Task: estimate the PBE0-D3(BJ)/SMD//B3LYP-D4 result for the aqueous cleavage of the Si-N bond of SiCl(OH)2-NHSiH3 (a cluster model of nitride with leftover Cl) by F⁻ with NH4⁺ (extra explicit H2O: 3, etchant: 1 mol/L, preassociated, mechanism: associative) (remark: this method missed its lab check).
Answer: Gibbs energy of the reactant complex relative to the separated reactants (25 °C) 1.7 kJ/mol, Gibbs energy of the first transition state relative to the separated reactants (Si-F forms, 25 °C) 33.2 kJ/mol, Gibbs energy of the first intermediate relative to the separated reactants (adduct, 25 °C) -8.9 kJ/mol, Gibbs energy of the second transition state relative to the separated reactants (H transfer, 25 °C) 46.8 kJ/mol, Gibbs energy of the second intermediate relative to the separated reactants (adduct, 25 °C) 14.1 kJ/mol and Gibbs energy of the third transition state relative to the separated reactants (H transfer, 25 °C) 18.2 kJ/mol

Q: What does ωB97M-V/C-PCM//B3LYP-D4 give for H2O, assisted by NH₃, cleaving the Si-Si bond of SiF₂-Si in water on an edge of a ten-atom silicon cluster capped with H modelling a (100) surface (3 extra explicit H2O, [etchant] = 1 M, associative pathway) (remark: this method missed its lab check)?
A: The Gibbs energy of the reactant complex relative to the separated reactants (25 °C) is 32.3 kJ/mol, the Gibbs energy of the first transition state relative to the separated reactants (Si-O forms, 25 °C) is 33.9 kJ/mol, the Gibbs energy of the first intermediate relative to the separated reactants (adduct, 25 °C) is 19.3 kJ/mol, the Gibbs energy of the second transition state relative to the separated reactants (H transfer, 25 °C) is 22.7 kJ/mol, the Gibbs energy of the second intermediate relative to the separated reactants (adduct, 25 °C) is -12.7 kJ/mol and the Gibbs energy of the third transition state relative to the separated reactants (Si-Si breaks, 25 °C) is 10.4 kJ/mol.

Task: estimate the ωB97M-V/C-PCM//B3LYP-D4 result for Si–O bond breaking by OH⁻ in aqueous solution for Si(C₆H₅)(OH)₂–OSiH₃, a cluster model of a low-k dielectric film or silane monolayer (3 extra explicit H2O, [etchant] = 1 M, associative pathway) (remark: this method missed its lab check).
Answer: Gibbs energy of the reactant complex relative to the separated reactants (25 °C) -12.7 kJ/mol, Gibbs energy of the first transition state relative to the separated reactants (Si-O forms, 25 °C) 32.6 kJ/mol, Gibbs energy of the intermediate relative to the separated reactants (adduct, 25 °C) 10.4 kJ/mol, Gibbs energy of the second transition state relative to the separated reactants (Si-O breaks, 25 °C) 26.6 kJ/mol and Gibbs energy of the product complex relative to the separated reactants (25 °C) -15.9 kJ/mol

Q: What does LC-ωPBE-D3(BJ)/SMD//B3LYP-D4 give for Si-N bond scission by aqueous HF in SiF₃-NHSiH₃ (a model cluster for Si3N4) (6 extra explicit H2O, [etchant] = 1 M, associative pathway) (remark: this method missed its lab check)?
A: The Gibbs energy of the reactant complex relative to the separated reactants (25 °C) is 35.1 kJ/mol, the Gibbs energy of the first transition state relative to the separated reactants (Si-F forms and H transfer, 25 °C) is 38.9 kJ/mol, the Gibbs energy of the first intermediate relative to the separated reactants (adduct, 25 °C) is -6.6 kJ/mol, the Gibbs energy of the second transition state relative to the separated reactants (H transfer, 25 °C) is -1.7 kJ/mol, the Gibbs energy of the second intermediate relative to the separated reactants (adduct, 25 °C) is -17.0 kJ/mol and the Gibbs energy of the third transition state relative to the separated reactants (Si-O forms, 25 °C) is 2.5 kJ/mol.

Task: estimate the ωB97M-V/SMD//B3LYP-D4 result for Si-C bond scission in Si(OH)F₂-CH₃ (low-k SiCOH cluster model) by aqueous F⁻ in the presence of NH₄⁺ (extra explicit H2O: 3, etchant: 1 mol/L, preassociated, mechanism: associative) (remark: this method missed its lab check).
Answer: Gibbs energy of the reactant complex relative to the separated reactants (25 °C) 15.8 kJ/mol, Gibbs energy of the first transition state relative to the separated reactants (Si-F forms, 25 °C) 29.6 kJ/mol, Gibbs energy of the first intermediate relative to the separated reactants (adduct, 25 °C) 9.8 kJ/mol, Gibbs energy of the second transition state relative to the separated reactants (Si-O forms and 2 H transfers, 25 °C) 122.5 kJ/mol, Gibbs energy of the second intermediate relative to the separated reactants (adduct, 25 °C) 111.4 kJ/mol and Gibbs energy of the third transition state relative to the separated reactants (2 H transfers, 25 °C) 121.5 kJ/mol

Q: What does ωB97M-V/SMD//B3LYP-D4 give for Si–N bond scission by aqueous HF/HCl in the SiN_x model cluster Si(NHSiH₃)₂(NH₂)-NHSiH₃ (extra explicit H2O: 3, etchant: 1 mol/L, preassociated, mechanism: associative) (remark: this method missed its lab check)?
A: The Gibbs energy of the reactant complex relative to the separated reactants (25 °C) is -34.2 kJ/mol, the Gibbs energy of the first transition state relative to the separated reactants (Si-F forms and H transfer, 25 °C) is -15.8 kJ/mol, the Gibbs energy of the first intermediate relative to the separated reactants (adduct, 25 °C) is -52.8 kJ/mol, the Gibbs energy of the second transition state relative to the separated reactants (H transfer, 25 °C) is -47.9 kJ/mol, the Gibbs energy of the second intermediate relative to the separated reactants (adduct, 25 °C) is -85.3 kJ/mol and the Gibbs energy of the third intermediate relative to the separated reactants (adduct, 25 °C) is -82.2 kJ/mol.

Task: estimate the PBE0-D3(BJ)/SMD//B3LYP-D4 result for Si-Si bond cleavage at SiH(OH)-SiH₂ in the ring SiH(OH)(SiH₂)₅ by HF₂⁻ in aqueous solution (a-Si cluster model) (3 extra explicit H2O, [etchant] = 1 M, associative pathway) (remark: this method missed its lab check).
Answer: Gibbs energy of the reactant complex relative to the separated reactants (25 °C) 19.0 kJ/mol, Gibbs energy of the first transition state relative to the separated reactants (Si-F forms and 2 H transfers, 25 °C) 48.6 kJ/mol, Gibbs energy of the first intermediate relative to the separated reactants (adduct, 25 °C) 42.9 kJ/mol, Gibbs energy of the second transition state relative to the separated reactants (Si-Si breaks, 25 °C) 58.1 kJ/mol, Gibbs energy of the second intermediate relative to the separated reactants (with the bond broken and a new group on the center, 25 °C) 52.8 kJ/mol and Gibbs energy of the third transition state relative to the separated reactants (3 H transfers, 25 °C) 51.8 kJ/mol

Task: estimate the PBE0-D3(BJ)/SMD//B3LYP-D4 result for the aqueous cleavage of the Si-N bond of SiF3-NHSiH3 (a cluster model of silicon nitride) by H3PO4 (1 further explicit water, etchant at 1 mol/L, associative path) (remark: this method missed its lab check).
Answer: Gibbs energy of the reactant complex relative to the separated reactants (25 °C) 19.3 kJ/mol, Gibbs energy of the first transition state relative to the separated reactants (Si-O forms, 25 °C) 30.1 kJ/mol, Gibbs energy of the first intermediate relative to the separated reactants (adduct, 25 °C) 9.0 kJ/mol, Gibbs energy of the second transition state relative to the separated reactants (H transfer, 25 °C) 18.1 kJ/mol, Gibbs energy of the second intermediate relative to the separated reactants (adduct, 25 °C) -11.3 kJ/mol and Gibbs energy of the third transition state relative to the separated reactants (Si-O forms, 25 °C) 5.1 kJ/mol

Q: What does LC-ωPBE-D3(BJ)/SMD//B3LYP-D4 give for Si-N bond scission by aqueous H₃PO₄ in SiF₃-N(SiH₃)₂ (a model cluster for Si3N4) (1 additional explicit water molecule(s), etchant 1 mol/L, associative pathway) (remark: this method missed its lab check)?
A: The Gibbs energy of the reactant complex relative to the separated reactants (25 °C) is 27.6 kJ/mol, the Gibbs energy of the first transition state relative to the separated reactants (Si-O forms, 25 °C) is 30.0 kJ/mol, the Gibbs energy of the first intermediate relative to the separated reactants (adduct, 25 °C) is 13.6 kJ/mol, the Gibbs energy of the second transition state relative to the separated reactants (H transfer, 25 °C) is 36.3 kJ/mol, the Gibbs energy of the second intermediate relative to the separated reactants (adduct, 25 °C) is 6.3 kJ/mol and the Gibbs energy of the third transition state relative to the separated reactants (Si-N breaks, 25 °C) is 25.4 kJ/mol.

Q: What does r2SCAN-D4/SMD//B3LYP-D4 give for the aqueous cleavage of the Si-O bond of Si(OH)2F-OH by two HF (extra explicit H2O: 3, etchant: 1 mol/L, preassociated, mechanism: associative) (remark: this method missed its lab check)?
A: The Gibbs energy of the reactant complex relative to the separated reactants (25 °C) is 13.1 kJ/mol, the Gibbs energy of the first transition state relative to the separated reactants (Si-F forms and 4 H transfers, 25 °C) is 36.7 kJ/mol, the Gibbs energy of the intermediate relative to the separated reactants (adduct, 25 °C) is 10.7 kJ/mol, the Gibbs energy of the second transition state relative to the separated reactants (Si-O breaks, 25 °C) is 23.2 kJ/mol and the Gibbs energy of the product complex relative to the separated reactants (25 °C) is -13.8 kJ/mol.

Q: What does LC-ωPBE-D3(BJ)/SMD//B3LYP-D4 give for the reaction of the HF₂⁻ anion with Si(OH)₂F–GeH₃ (model compound for SiGe) that cleaves the Si–Ge linkage in water (3 extra explicit H2O, [etchant] = 1 M, associative pathway) (remark: this method missed its lab check)?
A: The Gibbs energy of the reactant complex relative to the separated reactants (25 °C) is 17.2 kJ/mol, the Gibbs energy of the first transition state relative to the separated reactants (Si-F forms, 25 °C) is 35.3 kJ/mol, the Gibbs energy of the first intermediate relative to the separated reactants (adduct, 25 °C) is 18.9 kJ/mol, the Gibbs energy of the second transition state relative to the separated reactants (Si-Ge breaks, 25 °C) is 68.9 kJ/mol, the Gibbs energy of the second intermediate relative to the separated reactants (with the bond broken and a new group on the center, 25 °C) is 38.7 kJ/mol and the Gibbs energy of the third transition state relative to the separated reactants (3 H transfers, 25 °C) is 38.6 kJ/mol.

Q: What does ωB97M-V/SMD//B3LYP-D4 give for the oxidative attack of aqueous H₂O₂, together with NH₃, on the Ge–Si bond of the SiGe model cluster Ge(OH)₃-SiH₃ (3 more explicit waters, c(etchant) = 1 mol/L, etchant preassembled, oxidation in multiple steps) (remark: this method missed its lab check)?
A: The Gibbs energy of the reactant complex relative to the separated reactants (25 °C) is 18.5 kJ/mol, the Gibbs energy of the first transition state relative to the separated reactants (Si-O forms, 25 °C) is 41.4 kJ/mol, the Gibbs energy of the first intermediate relative to the separated reactants (with the bond whole, 25 °C) is 26.2 kJ/mol, the Gibbs energy of the second intermediate relative to the separated reactants (with the bond broken and nothing in its place, 25 °C) is -28.4 kJ/mol, the Gibbs energy of the third transition state relative to the separated reactants (Ge-O forms, O-O breaks and 2 H transfers, 25 °C) is 36.2 kJ/mol and the Gibbs energy of the product complex relative to the separated reactants (25 °C) is -439.4 kJ/mol.

Q: What does PBE0-D3(BJ)/SMD//B3LYP-D4 give for the aqueous cleavage of the Si-C bond of Si(OH)F2-CH2SiH3 (a cluster model of SiC or SiCO) by two HF (3 further explicit waters, etchant at 1 mol/L, its parts already together, associative path) (remark: this method missed its lab check)?
A: The Gibbs energy of the reactant complex relative to the separated reactants (25 °C) is 24.0 kJ/mol, the Gibbs energy of the first transition state relative to the separated reactants (Si-F forms and 4 H transfers, 25 °C) is 49.5 kJ/mol, the Gibbs energy of the first intermediate relative to the separated reactants (adduct, 25 °C) is 27.8 kJ/mol, the Gibbs energy of the second transition state relative to the separated reactants (Si-F forms and H transfer, 25 °C) is 63.4 kJ/mol, the Gibbs energy of the second intermediate relative to the separated reactants (adduct, 25 °C) is 48.3 kJ/mol and the Gibbs energy of the third transition state relative to the separated reactants (Si-C breaks and 3 H transfers, 25 °C) is 143.2 kJ/mol.

Q: What does r2SCAN-D4/SMD//B3LYP-D4 give for HF₂⁻-mediated Ge–O cleavage of Ge(OH)₃-OSiH₃, a cluster model of oxidized SiGe, in aqueous solution (1 additional explicit water molecule(s), etchant 1 mol/L, associative pathway) (remark: this method missed its lab check; with so few waters the separated reactants lie too high, so the etchant seems too reactive)?
A: The Gibbs energy of the reactant complex relative to the separated reactants (25 °C) is 1.5 kJ/mol, the Gibbs energy of the first transition state relative to the separated reactants (Ge-F forms, 25 °C) is 9.6 kJ/mol, the Gibbs energy of the intermediate relative to the separated reactants (adduct, 25 °C) is -3.9 kJ/mol, the Gibbs energy of the second transition state relative to the separated reactants (Ge-O breaks and H transfer, 25 °C) is 10.6 kJ/mol and the Gibbs energy of the product complex relative to the separated reactants (25 °C) is -16.2 kJ/mol.

Task: estimate the r2SCAN-D4/SMD//B3LYP-D4 result for Si-O bond breaking by F⁻(aq) in SiO₂ modeled as a Si(OH)₂F-OSiH₃ cluster (4 extra explicit H2O, [etchant] = 1 M, associative pathway) (remark: this method missed its lab check).
Answer: Gibbs energy of the reactant complex relative to the separated reactants (25 °C) -10.0 kJ/mol, Gibbs energy of the first transition state relative to the separated reactants (Si-F forms, 25 °C) 10.1 kJ/mol, Gibbs energy of the intermediate relative to the separated reactants (adduct, 25 °C) -7.1 kJ/mol, Gibbs energy of the second transition state relative to the separated reactants (Si-O breaks, 25 °C) 44.6 kJ/mol and Gibbs energy of the product complex relative to the separated reactants (25 °C) 10.0 kJ/mol

Q: What does PBE0-D3(BJ)/SMD//B3LYP-D4 give for the oxidation of the Si–Si bond in the silicon cluster model Si(SiH₃)₃-SiH₃ by ClO⁻ in aqueous solution (1 M etchant, +3 explicit H2O, multi-step oxidation) (remark: this method missed its lab check)?
A: The Gibbs energy of the reactant complex relative to the separated reactants (25 °C) is 44.5 kJ/mol, the Gibbs energy of the intermediate relative to the separated reactants (with the bond whole, 25 °C) is 44.5 kJ/mol, the Gibbs energy of the second transition state relative to the separated reactants (Si-O forms, Si-Si breaks and O-Cl breaks, 25 °C) is 49.7 kJ/mol and the Gibbs energy of the product complex relative to the separated reactants (25 °C) is -403.3 kJ/mol.